{"compound": "Si(111) with each surface Si atom capped by one hydrogen atom", "system": "reaction Si-H* + AlMe2(OiPr) → Si-AlMe(OiPr)* + CH4 (ligand exchange on a hydrogen-ended surface), 1.15 nm² surface cell", "method": "rev-vdW-DF2//r2SCAN+rVV10", "remark": "not checked against measurements", "activation energy from the adsorbed state [eV]": 1.10, "energy of the activated complex with the isolated reactants taken as zero [eV]": 0.58, "reverse barrier from the adsorbed products [eV]": 1.48, "overall energy barrier including desorption (largest rise from any state to a subsequent one) [eV]": 1.10}
{"compound": "wz-AlN with a cation-site Sc concentration of 25%", "system": "(0001) thin film under -2% biaxial strain, one quasirandom Al₃₆Sc₁₂N₄₈ supercell", "method": "r2SCAN+rVV10", "remark": "not checked against measurements", "open-circuit longitudinal sound velocity along the c axis [km s⁻¹]": 9.80}
{"compound": "reaction Ti(CH3)2Cp2* → Ti(cyclo[CCHCHCHCH])(CH3)2(Cp)* + H* on Si-terminated C54-TiSi2(111)", "method": "harmonic transition-state theory on optB88-vdW//rev-vdW-DF2", "remark": "the same calculation in rev-vdW-DF2 missed its lab check on barriers", "log10(kf/s⁻¹) at 200 °C": 0.4, "log10(kf/s⁻¹) at 300 °C": 2.3, "log10(kf/s⁻¹) at 400 °C": 3.6, "base-10 logarithm of the per-site reverse rate constant in s⁻¹ at 300 °C and unit coverages": 0.1, "log10 of the reaction probability per incident gas molecule at 300 °C": -8.4}
{"compound": "substitutional defect Zr_Se in an unsupported 1T-ZrSe₂ sheet one monolayer thick", "method": "r2SCAN+rVV10", "remark": "a carrier spreads over the cell; the same atoms are lower as another defect; such values missed their lab check", "charge-state transition level (+2/+1) referenced to the VBM [eV]": 0.47, "charge-state transition level (+2/+1) under the CBM [eV]": 0.37, "ε(+2/+1) − E_vac [eV]": -5.52}
{"compound": "zinc blende boron arsenide", "system": "substitutional oxygen on the arsenic site, defect charge +1, O in a relaxed off-site position, scattering by free carriers excluded, 1e20 defects per cm³", "method": "HSE06 (partly with r2SCAN force constants) + T-matrix and Boltzmann transport", "remark": "the same calculation in r2SCAN missed its lab check on dopants that give free carriers; from a small supercell, whose images affect the defect strongly", "lattice thermal conductivity at 300 K with defect scattering from the mass difference only [W/m·K]": 247, "lattice thermal conductivity κL at 300 K including only the force-constant perturbation of the defect [W/m·K]": 104}
{"compound": "YF₃ (010) surface", "system": "reaction Y(OCH3)2* + F* + Si(CH3)3(OCH3)(g) → Y(OCH3)3* + SiF(CH3)3(g) at a top Y atom (originally bonded to 8 F), surface unit cell of 1.66 nm²", "method": "HSE06-D3(BJ)//r2SCAN+rVV10", "remark": "not checked against measurements; a state may be metastable", "reaction energy of the ligand's uptake [eV]": 0.37}
{"compound": "clean W(110)", "system": "reaction MoOCl4 → MoOCl3* + Cl* at a full inhibitor layer of trimethoxy(propyl)silane (bound by Si(nPr)(OMe)3 → SiC5H13O2* + CH2O* + ½ H2; 2.0 per nm²), 1.48 nm² surface unit cell", "method": "r2SCAN+rVV10", "remark": "not checked against measurements; a product has no bond to the surface, and might desorb; the inhibitors move aside, over an unknown barrier", "reaction energy from the separated reactants to the adsorbed products [eV]": -2.93}
{"compound": "(100) face of MgO with no preadsorbed species", "system": "etch step Br2(g) → Br (on 1 Mg) + Br (on 1 O) (Br2 breaking its Br-Br bond), 1.41 nm² supercell", "method": "r2SCAN+rVV10", "E_HOMO (slab, before reaction, vs. vacuum) [eV]": -5.46, "slab LUMO energy vs. vacuum before the reaction step [eV]": -1.39, "μ⊥(TS) − μ⊥(initial surface) per cell, positive toward the vacuum [e Å]": -0.90}
{"compound": "polar orthorhombic (Pca21) ZrO2 with Ce on 18.8% of the cation sites", "system": "stress-free, one quasi-random Zr26Ce6O64 cell, single domain, axis 1 the long one and 3 along the polarization as counted from fluorite", "method": "HSE06", "remark": "not checked against measurements", "piezoelectric tensor component e33 [C/m2]": -1.17, "piezoelectric tensor component e31 [C/m2]": -1.47, "piezoelectric tensor component e32 [C/m2]": -1.57, "piezoelectric tensor component e15 [C/m2]": -0.21, "piezoelectric tensor component e24 [C/m2]": 0.68}
{"compound": "ordered In₀.₇₅Al₀.₂₅As", "space_group": "P4̄3m", "system": "substitutional chromium on the aluminum site, chemically ordered alloy", "method": "DD-RSH-CAM", "nearest-neighbor Cr-As distance (charge state +1) [Å]": 2.48, "off-center distance of the Cr dopant, charge state +1 [Å]": 0.05, "nearest-neighbor Cr-As distance (charge state 0) [Å]": 2.50, "off-center distance of the Cr dopant, charge state 0 [Å]": 0.13, "nearest-neighbor Cr-As distance (charge state -1) [Å]": 2.54, "off-center distance of the Cr dopant, charge state -1 [Å]": 0.00}
{"compound": "amorphous SiO2 with 4.1 OH per nm²", "system": "reaction O-H* + SiH3(NiPr2) → O-SiH2(NiPr2)* + H2 (first ligand exchange), 1.45 nm² cell", "method": "HSE06-D3(BJ)//r2SCAN+rVV10 with a ωB97M-V cluster correction", "remark": "r2SCAN+rVV10 missed its lab check on barriers; one patch of a glass that a learned potential made", "activation energy from the adsorbed state [eV]": 1.51, "energy of the activated complex with the isolated reactants taken as zero [eV]": 0.56, "reverse barrier from the adsorbed products [eV]": 2.09}
{"compound": "second transition state in the aqueous cleavage of the Si-O bond of Si(OSiH3)(OH)2-OSiH3 (a cluster model of SiO2) by water (helped by acetic acid)", "system": "3 further explicit waters, etchant at 1 mol/L, associative path; at this point: H transfer", "method": "ωB97M-V/SMD//B3LYP-D4", "WBI(Si–O_leaving)": 0.59, "IAO atomic charge at the Si centre [e]": 1.86, "partial charge on the leaving oxygen from intrinsic atomic orbital analysis [e]": -1.04}